Computed values

## BiSr2I (space group No. 166)
r2SCAN+rVV10 results
frequency of ²⁰⁹Bi's highest NQR line: 23.1 MHz